The reaction [C7H5O2]* + MoCl5 → Cl* + [C7H5O2]MoCl4* at a full inhibitor layer of benzoic acid (bound by PhCOOH → C7H5O2* + ½ H2; 5.6 per nm²) on bare TiN(100) slab (cell footprint 1.78 nm², gas pressure set to 10 Pa) was studied in transition-state theory on r2SCAN+rVV10 (remark: not checked against measurements; each molecule is taken to wait as the bound ion; from a constrained structure, not a true saddle; its electronic state is in doubt; the adsorbed precursor is ionized, so this holds only at about one per cell; the final products' energy is unknown; with estimated vibrations), where its log10 of the net rate per site in s⁻¹ at 250 °C, for this reaction in the absence of competing ones equals -82.3, its log10 of the net rate per site in s⁻¹ at 400 °C, for this reaction in the absence of competing ones equals -61.6 and its log10 of the net rate per site in s⁻¹ at 550 °C, for this reaction in the absence of competing ones equals -49.1.

The reaction O-H* + MoCl5 → O-MoCl4* + HCl at a full inhibitor layer of benzoic acid (bound by PhCOOH + OH* → C7H5O2* + H2O; 3.4 per nm²) on amorphous SiO2 surface with an OH density of 4.1 nm⁻² (cell footprint 1.45 nm², gas pressure set to 10 Pa) was studied in transition-state theory on r2SCAN+rVV10 (remark: not checked against measurements; a higher saddle may lie on the way; one patch of a glass that a learned potential made; the slab has a lower form; with estimated vibrations), where its log10 of the net rate per site in s⁻¹ at 250 °C, for this reaction in the absence of competing ones equals -23.3, its log10 of the net rate per site in s⁻¹ at 400 °C, for this reaction in the absence of competing ones equals -18.2 and its log10 of the net rate per site in s⁻¹ at 550 °C, for this reaction in the absence of competing ones equals -15.0.

Within transition-state theory on rev-vdW-DF2//r2SCAN+rVV10, the reaction [C6H12BO2]* + HfCl4 → Cl* + [C6H12BO2]HfCl3* at a full inhibitor layer of pinacolborane (bound by HBpin → BC6H12O2* + ½ H2; 2.7 per nm²) on Cu(111) (clean surface) (cell footprint 1.48 nm², gas pressure set to 10 Pa) (remark: not checked against measurements; from a constrained structure, not a true saddle; the product can fall back, so it assumes a further step that takes 1 s; the top may be a constrained point on the way into the layer; with estimated vibrations) is found to have a log10 of the net rate per site in s⁻¹ at 150 °C, for this reaction in the absence of competing ones of -21.2, a log10 of the net rate per site in s⁻¹ at 250 °C, for this reaction in the absence of competing ones of -19.6 and a log10 of the net rate per site in s⁻¹ at 350 °C, for this reaction in the absence of competing ones of -18.5.

The reaction [C4H9S]* + ZrCl4 → Cl* + [C4H9S]ZrCl3 at a full inhibitor layer of butanethiol (bound by BuSH → C4H9S* + ½ H2; 6.1 per nm²) on W(110) (clean surface) (cell footprint 1.48 nm², gas pressure set to 10 Pa) was studied in transition-state theory on r2SCAN+rVV10 (remark: not checked against measurements; from a constrained structure, not a true saddle; the final products' energy is unknown; the top may be a constrained point on the way into the layer; with estimated vibrations), where its log10 of the net rate per site in s⁻¹ at 150 °C, for this reaction in the absence of competing ones equals -41.6, its log10 of the net rate per site in s⁻¹ at 250 °C, for this reaction in the absence of competing ones equals -33.7 and its log10 of the net rate per site in s⁻¹ at 350 °C, for this reaction in the absence of competing ones equals -28.3.

Within transition-state theory on HSE06-D3(BJ)//r2SCAN+rVV10, the reaction O-H* + InMe3 → O-InMe2* + CH4 (InMe3 = trimethylindium) at a full inhibitor layer of aniline (bound by aniline + OH* → C6H6N* + H2O; 4.2 per nm²), less one molecule per cell, on amorphous HfO2 surface with an OH density of 6.7 nm⁻² (cell footprint 1.19 nm², gas pressure set to 10 Pa) (remark: not checked against measurements; one patch of a glass that a learned potential made; with estimated vibrations) is found to have a log10 of the net rate per site in s⁻¹ at 150 °C, for this reaction in the absence of competing ones of 1.7, a log10 of the net rate per site in s⁻¹ at 250 °C, for this reaction in the absence of competing ones of 0.8 and a log10 of the net rate per site in s⁻¹ at 350 °C, for this reaction in the absence of competing ones of 0.3.

Within transition-state theory on optB88-vdW//r2SCAN+rVV10, the reaction Hf(NMe2)4 → Hf(NMe2)3* + NMe2* (Hf(NMe2)4 = tetrakis(dimethylamido)hafnium) at a full inhibitor layer of diethyl disulfide (bound by Et2S2 → 2 C2H5S*; 2.5 per nm²) on Ru(0001) (clean surface) (cell footprint 1.57 nm², gas pressure set to 10 Pa) (remark: not checked against measurements; the inhibitors move aside, over an unknown barrier; the product can fall back, so it assumes a further step that takes 1 s; with estimated vibrations) is found to have a log10 of the net rate per site in s⁻¹ at 150 °C, for this reaction in the absence of competing ones of -30.5, a log10 of the net rate per site in s⁻¹ at 250 °C, for this reaction in the absence of competing ones of -28.5 and a log10 of the net rate per site in s⁻¹ at 350 °C, for this reaction in the absence of competing ones of -27.1.

Within transition-state theory on rev-vdW-DF2//r2SCAN+rVV10, the reaction [C2H3O2]* + Ru(EtCp)2 → EtCp* + [C2H3O2]Ru(EtCp)* (Ru(EtCp)2 = bis(ethylcyclopentadienyl)ruthenium) at a full inhibitor layer of acetic acid (bound by AcOH + OH* → C2H3O2* + H2O; 3.8 per nm²), less one molecule per cell, on disordered RuO2 layer on Ru(0001), with 3.8 OH per nm² (a model of ruthenium's native oxide) (1.57 nm² cell, gas at 10 Pa) (remark: not checked against measurements; a product has no bond to the surface, and might desorb; from a constrained structure, not a true saddle; its electronic state is in doubt; one patch of a glass that a learned potential made; the product can fall back, so it assumes a further step that takes 1 s; the reference layer relaxed to a lower form; with estimated vibrations) is found to have a log10 of the net rate per site in s⁻¹ at 150 °C, for this reaction in the absence of competing ones of -37.7, a log10 of the net rate per site in s⁻¹ at 250 °C, for this reaction in the absence of competing ones of -33.3 and a log10 of the net rate per site in s⁻¹ at 350 °C, for this reaction in the absence of competing ones of -30.3.